Calculated properties

PBEsol on HSE06 geometries run on alpha-Al2O3 (R-3c), Hf on Al's site, charge 0, spin 1/2, about C3 symmetry, nucleus: Al with 6 O at 1.84 to 1.97 Å, 3.62 Å from the atom with the most spin, mean of 3 alike finished: ²⁷Al nuclear quadrupole coupling constant (NQCC) = 2.21 MHz, local spin population from Voronoi analysis = 0.002 electrons
r2SCAN-D4//ωB97X-D3(BJ) run on gas-phase dissociative ionization e⁻ + GaMe(OH) → GaMe + OH⁺ + 2 e⁻ (remark: not checked against measurements) finished: thermodynamic threshold (T = 0 K) = 16.04 eV
r2SCAN+rVV10 with PBEsol's Born charges and ε∞ run on perovskite polymorph of SrHfO3, epitaxial (001) film, in-plane biaxial strain of +3%, orthorhombic Pnma, pseudocubic a ≤ b, monodomain, 0 K, strain held fixed (remark: not checked against measurements) finished: minimum eigenvalue of the total (electronic + ionic) dielectric tensor = 25.4, intermediate principal static dielectric constant = 37.5, max. principal static k-value = 72.8
PBE0-D3(BJ)/SMD//B3LYP-D4 run on wet-etch step in which aqueous H3O⁺ cleaves the Si-Si bond of the Si cluster model Si(SiH3)F2-SiH3 by acid hydrolysis, 3 additional explicit water molecules, 1 M etchant, direct pathway without adduct formation (remark: this method missed its lab check; the change with temperature is unreliable; probably too high, as the hydronium must stay beside the bond) finished: base-10 logarithm of the per-bond Eyring rate in s⁻¹ at 80 °C and an etchant concentration of 1 mol L⁻¹ = -11.2, base-10 logarithm of the per-bond Eyring rate in s⁻¹ at 160 °C and an etchant concentration of 1 mol L⁻¹ = -8.5
B2GP-PLYP-D3(BJ)//ωB97X-D3(BJ) run on gaseous ReO3, name: rhenium trioxide finished: vertical ionization energy = 10.87 eV
rev-vdW-DF2 run on overlayer of SiF on Si-terminated Mo3Si(110), slab area 1.35 × 10⁻¹⁴ cm² per cell (remark: not checked against measurements) finished: mean energy of formation per adspecies at a surface density of 0.7 nm⁻², relative to HF(g), SiH4(g) and H2(g) = -1.69 eV, mean energy of formation per adspecies at a surface density of 3.0 nm⁻², relative to HF(g), SiH4(g) and H2(g) = -1.79 eV, mean energy of formation per adspecies at a surface density of 5.9 nm⁻², relative to HF(g), SiH4(g) and H2(g) = -1.66 eV, mean energy of formation per adspecies at a surface density of 8.9 nm⁻², relative to HF(g), SiH4(g) and H2(g) = -1.57 eV, mean energy of formation per adspecies at a surface density of 11.8 nm⁻², relative to HF(g), SiH4(g) and H2(g) = -1.39 eV
r2SCAN+rVV10 run on TiC(100)-supported Au_4 cluster (bare support), most favorable stacked or standing-up configuration finished: min. d(Au–Au), intracluster = 2.68 Å, distance to the nearest surface C atom = 2.05 Å, Bader charge transfer from the cluster to the support (positive when the cluster loses electrons) = -0.43 e, net spin magnetization of the cluster by Hirshfeld partitioning = 0.0 Bohr magnetons, adhesion energy relative to the free cluster frozen in its supported geometry (positive = bound) = 6.79 eV
LAK on r2SCAN geometries run on InGaZnO4 quenched into the amorphous state at 270 K ps⁻¹, Ga atom (bonded to 4 O; to 5 O without the defect; 2.96 Å from the defect) at an O vacancy holding one H (charge -1; as H on metal; the missing O was bonded to 2 In and 1 Ga; nearest metals Zn at 1.5 Å, In at 1.9 Å, Zn at 2.1 Å, Zn at 2.6 Å and Ga at 3.0 Å) (remark: such values missed their lab check; a learned potential made the glass; metals trap two of the electrons, and in HSE06 such forms are almost never as stable as charge +1; includes a lasting rearrangement of the glass) finished: C_Q(⁷¹Ga) = 13.8 MHz
PW6B95-D3(BJ)//ωB97X-D3(BJ) run on gas-phase silylation Ti(N(CH3)2)3Cp + SiH4 → Ti(N(CH3)2)2(SiH3)Cp + HN(CH3)2 (remark: not checked against measurements) finished: 298 K reaction enthalpy = 50.4 kJ/mol
r2SCAN run on amorphous In2O3, In atom (neighbours O at 2.08, 2.13, 2.16, 2.20 and 2.23 Å; nearest metal In at 3.08 Å; 4.96 Å from the defect) at an O vacancy holding one H (charge 0; as H on metal; the missing O was bonded to 3 In; nearest metals In at 2.1 Å, In at 2.5 Å, In at 2.5 Å, In at 3.3 Å and In at 3.6 Å) (remark: a learned potential made the glass; it may ionize in a larger cell; this form is never the stable one in HSE06) finished: l = 0 component of the spin population in the atom's PAW augmentation sphere = 0.004 electrons, p spin population ρp inside the atom's PAW sphere = 0.002 electrons, nd↑ − nd↓ in the atom's PAW sphere = 0.001 electrons
r2SCAN with HSE06 band edges run on Pb2ZrTiO6 (PZT 50/50) (R3m), point defect Mo_Pb, site 3a, first shell 9 × O at 2.77 Å on average, in the dopant's best-case growth limit, with Mo at -1.9 eV and Pb at 0 eV versus their elemental reference phases (remark: a lower state may be missing; not checked against measurements) finished: energy of formation for net charge -2 with the electron chemical potential at the VBM = 10.17 eV, energy of formation for net charge -3 with the electron chemical potential at the VBM = 13.63 eV, energy of formation for net charge -4 with the electron chemical potential at the VBM = 17.10 eV, defect formation enthalpy with the Fermi energy at midgap = 2.35 eV
r2SCAN run on RuSi (ruthenium monosilicide) (Pm-3m), isolated [100] wire in vacuum, 0.81 nm in diameter,, 12-atom Ru6Si6 repeat unit finished: fraction of bulk bonds broken in the ideal cut (bond cutoff 3.03 Å) = 31 %, ratio of undercoordinated to total atoms Nuc/N_tot for the ideal bulk truncation = 83 %
HSE06 (partly with r2SCAN force constants) + T-matrix run on α-gallium nitride, point defect Er_Ga, electrically neutral (remark: not checked against measurements; from a small supercell, whose images affect the defect strongly) finished: resonant frequency of phonon–defect scattering = 2.6 THz
r2SCAN with an RPA correction run on AlN (aluminum nitride) (F-43m), (111) coherent twin boundary, rotation twin (remark: not checked against measurements) finished: planar fault energy = -85.6 mJ/m²
PBEsol on rescaled r2SCAN geometries run on Mo (molybdenum) (Im-3m), freestanding (110) thin film (t = 1.34 nm), 6 monolayers, 300 K, transport along [001] (remark: not checked against measurements) finished: ballistic conductance per unit width G/W = 24.9 G₀/nm, G_ballistic/A = 1.45 ×10¹⁵ S/m², ballistic conductance per unit area normalised by its bulk value = 1.11, (σ/τ)/(σ/τ)_bulk at equal constant τ = 0.942
RPBE run on Mn diffusion along the Cu(111)/Ti-terminated TiN(111) coincidence interface, commensurate 4:3 interface supercell, rotated 30°, TiN strained -2.4%/-2.4% (remark: the same calculation in r2SCAN missed its lab check; an idealized interface) finished: energy of Mn in the substitutional position above its ground-state configuration there = 0.00 eV, relative energy of the substitutional Mn–vacancy pair on Cu sites, referenced to the most stable Mn state there = 0.89 eV
transition-state theory on rev-vdW-DF2//r2SCAN+rVV10 run on methylated amorphous SiO2 (a model of SiOCH), with 2.8 Si-CH3 and 1.4 OH per nm², reaction [C4H11O3Si]* + Ru(tmm)(CO)3 → [C4H11O3Si]Ru(tmm)(CO)2* + CO (Ru(tmm)(CO)3 = tricarbonyl(trimethylenemethane)ruthenium) at a full inhibitor layer of butyltrihydroxysilane (bound by Si(nBu)(OH)3 → SiC4H11O3* + H*; 2.8 per nm²), 1.45 nm² cell, gas at 10 Pa (remark: not checked against measurements; an unconfirmed saddle; one patch of a glass that a learned potential made; the slab may have a lower form; with estimated vibrations) finished: Ea(from adsorbed state, 250 °C) in the Arrhenius rate law = 1.86 eV, log10[k(250 °C)/s⁻¹] for the adsorbed precursor state reacting = -4.9, log10 of the reverse rate constant in s⁻¹ at 250 °C = 8.3, log10 of the reactive sticking probability at 250 °C = -18.3
transition-state theory on r2SCAN+rVV10 run on amorphous HfO2 with 6.7 OH per nm², reaction O-H* + HfCp2Me2 → O-Hf(C5H5)Me2* + CpH (HfCp2Me2 = bis(cyclopentadienyl)dimethylhafnium) at a full inhibitor layer of aniline (bound by aniline + OH* → C6H6N* + H2O; 4.2 per nm²), less one molecule per cell,, 1.19 nm² cell, gas at 10 Pa (remark: not checked against measurements; a surface atom is drawn up, over an unknown barrier; an unconfirmed saddle; one patch of a glass that a learned potential made; with estimated vibrations) finished: log10 of the forward prefactor in s⁻¹ at 250 °C, with the adsorbed state as the initial state = 11.3, log10[k(250 °C)/s⁻¹] for the adsorbed precursor state reacting = -15.5
r2SCAN run on Rh (rhodium metal) (Fm-3m), point defect La_Rh finished: net Bader charge of lanthanum = 1.18 e, atomic magnetic moment of lanthanum = 0.0 Bohr magnetons, defect relaxation volume = 13.4 Å^3, shortest La-Rh interatomic distance = 2.78 Å
rev-vdW-DF2 run on ligand-dissociation step Ru(CH3NC(CH3)NCH2)* ⟶ Ru* + CH3NC(CH3)NCH2* at the Ru(10-11) surface (remark: this method puts whole depositions too far uphill) finished: ΔE of reaction with adsorbates at infinite separation = -0.34 eV
transition-state theory on r2SCAN+rVV10 run on amorphous Ta2O5 surface with an OH density of 4.7 nm⁻², reaction O-H* + HfCl4 → O-HfCl3* + HCl at a full inhibitor layer of acetic acid (bound by AcOH + OH* → C2H3O2* + H2O; 3.9 per nm²), less one molecule per cell,, 1.27 nm² surface unit cell, gas-phase pressure of 10 Pa (remark: not checked against measurements; one patch of a glass that a learned potential made; the slab has a lower form; with estimated vibrations) finished: Ea(from adsorbed state, 250 °C) in the Arrhenius rate law = 0.50 eV, log10 of the forward prefactor in s⁻¹ at 250 °C, with the adsorbed state as the initial state = 13.1, log10[k(250 °C)/s⁻¹] for the adsorbed precursor state reacting = 8.3, log10 of the reactive sticking probability at 250 °C = 0.0
HSE06 on r2SCAN geometries run on amorphous In-Ga-Zn-O (In:Ga:Zn = 2:1:1), O atom (bonded to 2 In and 1 Zn; 3.30 Å from the defect) at an O vacancy holding one H (charge -1; as H on metal; the missing O was bonded to 4 In; nearest metals In at 1.9 Å, In at 2.4 Å, In at 2.7 Å, In at 2.9 Å and In at 3.5 Å) (remark: such values missed their lab check; a learned potential made the glass; it may ionize in a larger cell; metals trap two of the electrons, and in HSE06 such forms are almost never as stable as charge +1) finished: oxygen-17 quadrupolar coupling C_Q = -3.81 MHz
HSE06-D3(BJ)//r2SCAN+rVV10 run on otherwise hydrogen-terminated Ge(001) 2x1 surface, reaction Ga(CH3)3(g) → Ga(CH3)2* + CH3* (dissociative adsorption) at the two atoms of one dimer (bare Ge and bare Ge), slab model with a 2.56 nm² lateral cell (remark: not checked against measurements) finished: E_ads before reaction (negative = bound) = -0.82 eV, energy of the product relative to the separated reactants = -2.34 eV
ωB97M-V/C-PCM//B3LYP-D4 run on Si-O cleavage by aqueous HF/CH3COOH in a Si(OH)2F-OSiH3 cluster representing SiO2, 1 M pre-complexed etchant, +3 explicit H2O, associative route (remark: this method missed its lab check; the change with temperature is unreliable) finished: log₁₀(k_TST/s⁻¹) per bond (80 °C, [preassociated etchant] = 1 M) = 3.5
r2SCAN ΔSCF on r2SCAN+rVV10 geometries run on Si(100)-(2×1):F with F–Si–Si–F dimers, C atom (in C2H6Al; bonded to 3 H and Al; one of 2 alike) of reacted AlMe3 (split into C2H6AlF (with F from the slab, on F) and CH3 (on Si)), at a coverage of 0.85/nm² (remark: not checked against measurements; other products may be lower) finished: ΔBE(C 1s) vs. C bonded to 3 H and Al in AlMe3(g) = -0.51 eV, initial-state term of the carbon 1s core-level shift (CLS), taking carbon bonded to 3 H and Al in an isolated Al(CH₃)₃ molecule as zero = 0.90 eV, final-state (screening) part of the C 1s shift (relative to C bonded to 3 H and Al in gaseous AlMe3) = -1.41 eV
PBEsol run on t-phase ZrO2 (P42/nmc) doped with 3.12% Al (cation-site basis) and 1.56% F (anion-site basis), stress-free, Zr31AlO63F SQS supercell, one configuration (remark: the same calculation in r2SCAN+rVV10 missed its lab check) finished: ΔE vs. Pca2_1 = 17.0 meV per formula unit
HSE06 on r2SCAN+rVV10 geometries run on unsupported 6-cation-layer Hf0.5Zr0.5O2 (010) slab cleaved from the monoclinic P21/c phase, Hf and Zr on alternate atomic planes, top and bottom surfaces each with 2 O exchanged for 2 NH per 27 Å² cell (remark: not checked against measurements; sensitive to the arrangement of H) finished: absolute value of the vacuum-level discontinuity across the film = 0.01 eV, shift in bulk-based ionization potential from the bare-slab value (averaged over both surfaces) = -2.43 eV
r2SCAN+rVV10 with PBEsol's Born charges and ε∞ run on perovskite SrHfO3 with 1 Si for Hf in 8 formula units, stress-free, space group R-3, pseudocubic axes a ≤ b ≤ c, single domain at 0 K and fixed strain (remark: not checked against measurements) finished: dielectric constant along c between fields of ±1 MV/cm = 34.2, induced polarisation along the c axis at 1 MV/cm = 2.94 μC/cm2, Wst (1 MV/cm, E ∥ c) = 1.46 J/cm³
ωB97M-V/C-PCM//B3LYP-D4 run on aqueous-phase Ge-H cleavage reaction between HF and the GeH(SiH3)(OH)-H cluster representing SiGe, 1 M etchant, 3 more waters treated explicitly, direct channel with no intermediate adduct, distinct from the lowest-lying path found (remark: this method missed its lab check; ωB97M-V's barriers for Ge and SiGe are far above those from measured etch rates) finished: ΔG‡(25 °C, largest rise from reactants or any earlier minimum) = 130.5 kJ/mol
scalar-relativistic r2SCAN run on isolated neutral Na–Rb atom pair, positive sign corresponds to δ+ on Rb, lowest electronic state obtained finished: dipole moment at R = 3 Å = 3.32 D
r2SCAN+rVV10 run on initially bare α-MoO3(010), after adsorbing 0.8 HF per nm², 1.29 nm² cell (remark: the slab may be too thin) finished: HOMO level of the slab's upper half relative to vacuum = -8.88 eV, vacuum-referenced CBM projected on the upper half of the slab = -6.55 eV
transition-state theory on r2SCAN+rVV10 run on amorphous Si3N4 with 4.3 NH2 and 4.3 NH per nm², reaction N-H* + MoO2Cl2 → N-MoO2Cl* + HCl at a full inhibitor layer of butylamine (bound by BuNH2 → C4H11N*; 1.7 per nm²), 1.16 nm² cell, gas at 10 Pa (remark: not checked against measurements; an unconfirmed saddle; its edge-sharing tetrahedra may be unusually reactive; one patch of a glass that a learned potential made; the separated products may be too high; the slab has a lower form; with estimated vibrations) finished: log10 of the site-normalised net rate (s⁻¹) at 250 °C, parallel reactions not considered = 0.9, log10 of the site-normalised net rate (s⁻¹) at 400 °C, parallel reactions not considered = 3.6, log10 of the site-normalised net rate (s⁻¹) at 550 °C, parallel reactions not considered = 3.6